Calculated properties

MoRh3Ga2 [P4/mmm, no. 123]
functional: DFT-HSE06
density of states within about 0.2 eV of the Fermi level: 0.285 states/eV per atom

Sc2IrNi3 [R-3m, no. 166]
functional: optB88-vdW
density of states within about 0.2 eV of the Fermi level: 0.945 states/eV per atom

In2Ga2NSb3 [P3m1, no. 156]
functional: AM05
density of states within about 0.2 eV of the Fermi level: 0.288 states/eV per atom

CGe3Si [Imm2]
functional: r2SCAN+rVV10
density of states within about 0.2 eV of the Fermi level: 0.046 states/eV per atom

Ba2AlAu [Amm2, no. 38], on the lattice of Ba2MgAu
functional: r2SCAN+SOC
density of states within about 0.2 eV of the Fermi level: 0.801 states/eV per atom
mean Fermi velocity: 2.644 10⁵ m/s

La3In2Ga [P-3m1, no. 164]
functional: DFT-PBEsol
density of states within about 0.2 eV of the Fermi level: 0.603 states/eV per atom
shear modulus (Hill average): 23.07 GPa
Young's modulus (Hill average): 60.77 GPa
elastic constant C11: 97.97 GPa
elastic constant C12: 40.06 GPa
elastic constant C13: 27.71 GPa

Ag5Sn [C2], -2% biaxial strain in the (100) plane
functional: DFT-PBEsol
density of states within about 0.2 eV of the Fermi level: 0.268 states/eV per atom
mean in-plane stress, positive in tension: -2.640 GPa

RbSrMg4 [F-43m, no. 216], on the lattice of BaSrMg4
functional: WC
remark: doubtful
density of states within about 0.2 eV of the Fermi level: 0.792 states/eV per atom

TiAl3-type Pd3In [I4/mmm], +0.75% uniaxial strain along [110]
functional: LAK
density of states within about 0.2 eV of the Fermi level: 0.336 states/eV per atom
mean Fermi velocity: 7.800 10⁵ m/s

Ta6AgAu3 [Amm2, no. 38]
functional: SCAN+rVV10
density of states within about 0.2 eV of the Fermi level: 0.583 states/eV per atom

Y2ZnNi3 [R-3m, no. 166]
functional: DFT-PBEsol
density of states within about 0.2 eV of the Fermi level: 0.696 states/eV per atom

AgCu5 [R32, no. 155]
functional: optB88-vdW
density of states within about 0.2 eV of the Fermi level: 0.314 states/eV per atom